{"compound": "amorphous In-Ga-Zn-O (In:Ga:Zn = 4:2:3)", "system": "O atom (bonded to 4 In at 2.09 to 2.39 Å), non-defective cell, melt-quench realization 3", "method": "DFT-r2SCAN", "remark": "such values missed their lab check; a learned potential made the glass", "¹⁷O quadrupolar coupling constant C_Q [MHz]": 2.03, "EFG asymmetry parameter η": 0.41}
{"compound": "amorphous In-Ga-Zn-O (In:Ga:Zn = 3:1:2)", "system": "O atom (bonded to 2 In, 1 Ga and 2 Zn; to 2 In, 1 Ga and 1 Zn without the defect; 2.86 Å from the defect) at interstitial H (charge -1; as H on metal; nearest metals Ga at 1.6 Å, Zn at 2.1 Å, In at 3.1 Å, Zn at 3.2 Å and In at 3.3 Å)", "method": "DFT-r2SCAN", "remark": "such values missed their lab check; a learned potential made the glass; usually not the lowest form at this charge; includes a lasting rearrangement of the glass", "¹⁷O quadrupolar coupling constant C_Q [MHz]": -3.70, "EFG asymmetry parameter η": 0.57}
{"compound": "amorphous InGaZnO4", "system": "O atom (bonded to 2 In and 1 Ga; 3.50 Å from the defect) at interstitial H (charge -1; as a hydroxyl; nearest metals Ga at 2.4 Å, Ga at 2.4 Å, Zn at 2.6 Å, Zn at 3.1 Å and Zn at 3.1 Å)", "method": "DFT-r2SCAN", "remark": "such values missed their lab check; a learned potential made the glass; metals trap two of the electrons, and in HSE06 such forms are almost never as stable as charge +1; includes a lasting rearrangement of the glass", "¹⁷O quadrupolar coupling constant C_Q [MHz]": 5.05, "EFG asymmetry parameter η": 0.36}
{"compound": "amorphous In-Ga-Zn-O (In:Ga:Zn = 2:1:3)", "system": "O atom (bonded to 2 In, 1 Ga and 1 Zn at 2.02 to 2.25 Å), non-defective cell, melt-quench realization 2", "method": "DFT-r2SCAN", "remark": "such values missed their lab check; a learned potential made the glass", "¹⁷O quadrupolar coupling constant C_Q [MHz]": -1.88, "EFG asymmetry parameter η": 0.18}
{"compound": "amorphous In-Ga-Zn-O (In:Ga:Zn = 2:1:1)", "system": "O atom (bonded to 2 In, 1 Ga and 1 Zn; 3.50 Å from the defect) at an O vacancy holding two H (charge +2; as one H on metal and a hydroxyl; the missing O was bonded to 1 In, 1 Ga and 1 Zn; nearest metals Ga at 1.8 Å, Zn at 2.1 Å, In at 2.1 Å, Ga at 3.0 Å and Zn at 3.6 Å)", "method": "DFT-r2SCAN", "remark": "such values missed their lab check; a learned potential made the glass; includes a lasting rearrangement of the glass", "¹⁷O quadrupolar coupling constant C_Q [MHz]": 2.58, "EFG asymmetry parameter η": 0.65}
{"compound": "amorphous oxide of In and Ga in the atomic ratio 1:1", "system": "O atom (bonded to 1 In and 2 Ga at 1.84 to 2.16 Å), non-defective cell, melt-quench realization 4", "method": "LAK on r²SCAN geometries", "remark": "such values missed their lab check; a learned potential made the glass", "¹⁷O quadrupolar coupling constant C_Q [MHz]": 3.68}
{"compound": "amorphous In-Ga-Zn-O (In:Ga:Zn = 4:1:1)", "system": "O atom (bonded to 1 In, 1 Ga and 1 Zn; 3.58 Å from the defect) at interstitial H (charge +1; as a hydroxyl; nearest metals In at 2.7 Å, In at 2.8 Å, In at 2.9 Å, In at 3.0 Å and In at 3.1 Å)", "method": "LAK on r²SCAN geometries", "remark": "such values missed their lab check; a learned potential made the glass; includes a lasting rearrangement of the glass", "¹⁷O quadrupolar coupling constant C_Q [MHz]": 3.97}
{"compound": "am-In2O3", "system": "O atom (bonded to 4 In at 2.09 to 2.34 Å), non-defective cell, melt-quench realization 1", "method": "LAK on r²SCAN geometries", "remark": "such values missed their lab check; a learned potential made the glass", "¹⁷O quadrupolar coupling constant C_Q [MHz]": 1.62}
{"compound": "amorphous oxide of Ga and Zn in the atomic ratio 2:1", "system": "O atom (bonded to 2 Ga and 1 Zn; 2.92 Å from the defect) at interstitial H (charge -1; as H on metal; nearest metals Zn at 1.7 Å, Zn at 1.8 Å, Zn at 1.9 Å, Ga at 3.1 Å and Ga at 3.5 Å)", "method": "HSE06 on r²SCAN geometries", "remark": "such values missed their lab check; a learned potential made the glass; usually not the lowest form at this charge; includes a lasting rearrangement of the glass", "¹⁷O quadrupolar coupling constant C_Q [MHz]": 4.96}
{"compound": "amorphous oxide of In and Ga in the atomic ratio 3:1", "system": "O atom (bonded to 2 In and 1 Ga; 2.46 Å from the defect) at interstitial H (charge -1; as H on metal; nearest metals Ga at 1.5 Å, Ga at 3.0 Å, In at 3.0 Å, Ga at 3.1 Å and Ga at 3.2 Å)", "method": "HSE06 on r²SCAN geometries", "remark": "such values missed their lab check; a learned potential made the glass; usually not the lowest form at this charge", "¹⁷O quadrupolar coupling constant C_Q [MHz]": 6.15}
{"compound": "amorphous In-Ga-Zn-O (In:Ga:Zn = 1:3:2)", "system": "O atom (bonded to 2 In and 1 Ga; 2.90 Å from the defect) at interstitial H (charge -1; as a hydroxyl; nearest metals Ga at 2.4 Å, In at 2.7 Å, In at 2.8 Å, Ga at 3.1 Å and Zn at 3.4 Å)", "method": "LAK on r²SCAN geometries", "remark": "such values missed their lab check; a learned potential made the glass; metals trap two of the electrons, and in HSE06 such forms are almost never as stable as charge +1", "¹⁷O quadrupolar coupling constant C_Q [MHz]": 5.01}
{"compound": "amorphous oxide of In and Zn in the atomic ratio 5:1", "system": "O atom (bonded to 3 In and 1 Zn; 3.64 Å from the defect) at an O vacancy (charge 0; the missing O was bonded to 4 In; nearest metals In at 2.0 Å, In at 2.1 Å, In at 2.3 Å, In at 2.4 Å and In at 3.5 Å)", "method": "LAK on r²SCAN geometries", "remark": "such values missed their lab check; a learned potential made the glass; it may ionize in a larger cell", "¹⁷O quadrupolar coupling constant C_Q [MHz]": -2.25}
{"compound": "amorphous In-Ga-Zn oxide (In:Ga:Zn = 1:1:2)", "system": "O atom (bonded to 2 Ga and 1 Zn at 1.86 to 1.92 Å), defect-free, quenched sample 4", "method": "HSE06 on r²SCAN geometries", "remark": "such values missed their lab check; a learned potential made the glass", "¹⁷O quadrupolar coupling constant C_Q [MHz]": 3.74}
{"compound": "amorphous In-Ga-Zn-O (In:Ga:Zn = 5:1:3)", "system": "O atom (bonded to 1 In and 3 Zn; 3.93 Å from the defect) at an O vacancy (charge +2; the missing O was bonded to 4 In; nearest metals In at 2.2 Å, In at 2.4 Å, In at 2.4 Å, In at 2.4 Å and Zn at 3.6 Å)", "method": "DFT-r2SCAN", "remark": "such values missed their lab check; a learned potential made the glass; the sign means little, as η is near 1", "¹⁷O quadrupolar coupling constant C_Q [MHz]": 2.10, "EFG asymmetry parameter η": 0.95}
{"compound": "amorphous oxide of In and Zn in the atomic ratio 2:1", "system": "O atom (bonded to 3 In and 1 Zn at 2.10 to 2.21 Å), non-defective cell, melt-quench realization 2", "method": "DFT-r2SCAN", "remark": "such values missed their lab check; a learned potential made the glass", "¹⁷O quadrupolar coupling constant C_Q [MHz]": -2.62, "EFG asymmetry parameter η": 0.47}
{"compound": "amorphous In-Zn oxide (In:Zn = 1:3)", "system": "O atom (bonded to 1 In and 3 Zn; 2.31 Å from the defect) at interstitial H (charge +1; as a hydroxyl; nearest metals Zn at 2.4 Å, Zn at 2.4 Å, Zn at 2.5 Å, Zn at 2.9 Å and Zn at 2.9 Å)", "method": "DFT-r2SCAN", "remark": "such values missed their lab check; a learned potential made the glass", "¹⁷O quadrupolar coupling constant C_Q [MHz]": 2.70, "EFG asymmetry parameter η": 0.19}
{"compound": "amorphous oxide of Ga and Zn in the atomic ratio 5:1", "system": "O atom (bonded to 3 Ga; 3.94 Å from the defect) at interstitial H (charge +1; as a hydroxyl; nearest metals Zn at 2.4 Å, Ga at 2.6 Å, Ga at 2.6 Å, Zn at 2.8 Å and Zn at 2.8 Å)", "method": "LAK on r²SCAN geometries", "remark": "such values missed their lab check; a learned potential made the glass", "¹⁷O quadrupolar coupling constant C_Q [MHz]": 5.81}
{"compound": "amorphous Ga2O3", "system": "O atom (bonded to 3 Ga; 3.09 Å from the defect) at an O vacancy holding one H (charge -1; as H on metal; the missing O was bonded to 3 Ga; nearest metals Ga at 1.1 Å, Ga at 1.6 Å, Ga at 2.5 Å, Ga at 3.1 Å and Ga at 3.4 Å)", "method": "LAK on r²SCAN geometries", "remark": "such values missed their lab check; a learned potential made the glass; metals trap two of the electrons, and in HSE06 such forms are almost never as stable as charge +1", "¹⁷O quadrupolar coupling constant C_Q [MHz]": 5.33}
{"compound": "amorphous In-Ga-Zn-O (In:Ga:Zn = 1:2:1)", "system": "O atom (bonded to 1 Ga and 2 Zn at 1.85 to 1.97 Å), non-defective cell, melt-quench realization 3", "method": "LAK on r²SCAN geometries", "remark": "such values missed their lab check; a learned potential made the glass", "¹⁷O quadrupolar coupling constant C_Q [MHz]": 4.82}
{"compound": "amorphous oxide of In and Zn in the atomic ratio 1:5", "system": "O atom (bonded to 1 In and 3 Zn; 3.20 Å from the defect) at interstitial H (charge +1; as a hydroxyl; nearest metals Zn at 2.4 Å, Zn at 2.5 Å, Zn at 2.6 Å, Zn at 2.6 Å and Zn at 2.7 Å)", "method": "DFT-r2SCAN", "remark": "such values missed their lab check; a learned potential made the glass; includes a lasting rearrangement of the glass", "¹⁷O quadrupolar coupling constant C_Q [MHz]": -2.79, "EFG asymmetry parameter η": 0.79}
{"compound": "amorphous In-Ga-Zn-O (In:Ga:Zn = 3:1:1)", "system": "O atom (bonded to 3 In at 2.05 to 2.09 Å), non-defective cell, melt-quench realization 2", "method": "DFT-r2SCAN", "remark": "such values missed their lab check; a learned potential made the glass", "¹⁷O quadrupolar coupling constant C_Q [MHz]": 3.58, "EFG asymmetry parameter η": 0.55}
{"compound": "amorphous oxide of In and Ga in the atomic ratio 1:5", "system": "O atom (bonded to 1 In and 2 Ga; 3.04 Å from the defect) at an O vacancy (charge +2; the missing O was bonded to 3 Ga; nearest metals Ga at 2.1 Å, Ga at 2.6 Å, Ga at 2.7 Å, Ga at 3.1 Å and Ga at 3.4 Å)", "method": "DFT-r2SCAN", "remark": "such values missed their lab check; a learned potential made the glass; includes a lasting rearrangement of the glass", "¹⁷O quadrupolar coupling constant C_Q [MHz]": 4.37, "EFG asymmetry parameter η": 0.86}
{"compound": "amorphous In-Ga-Zn-O (In:Ga:Zn = 1:3:6)", "system": "O atom (bonded to 1 In and 3 Zn; 3.98 Å from the defect) at interstitial H (charge -1; as a hydroxyl; nearest metals Zn at 2.4 Å, Zn at 2.5 Å, Ga at 2.8 Å, Ga at 2.9 Å and Zn at 2.9 Å)", "method": "LAK on r²SCAN geometries", "remark": "such values missed their lab check; a learned potential made the glass; it may ionize in a larger cell; metals trap two of the electrons, and in HSE06 such forms are almost never as stable as charge +1", "¹⁷O quadrupolar coupling constant C_Q [MHz]": -3.30}
{"compound": "amorphous In-Ga-Zn oxide (In:Ga:Zn = 5:1:6)", "system": "O atom (bonded to 4 In; 3.92 Å from the defect) at an O vacancy holding one H (charge -1; as H on metal; the missing O was bonded to 2 In and 2 Zn; nearest metals Zn at 1.9 Å, In at 2.1 Å, In at 2.1 Å, Zn at 2.5 Å and In at 3.2 Å)", "method": "LAK on r²SCAN geometries", "remark": "such values missed their lab check; a learned potential made the glass; it may ionize in a larger cell; metals trap two of the electrons, and in HSE06 such forms are almost never as stable as charge +1", "¹⁷O quadrupolar coupling constant C_Q [MHz]": -1.53}